With HSE, we obtain for Rh incorporated on the Mg sublattice (Rh_Mg) in MgO (charge +2, spin 1/2, about D4h symmetry, nucleus: Mg with 6 O at 2.05 to 2.15 Å, 3.03 Å from the atom with the most spin, mean of 4 alike) a CQ(²⁵Mg) of -2.78 MHz, an asymmetry of the EFG tensor of 0.22, a spin-up minus spin-down electron count in the atom's Voronoi cell of 0.003 electrons, a local s-channel spin population (PAW-sphere projection) of 0.001 electrons and a p-projected spin magnetization within the atom's PAW sphere of 0.001 electrons.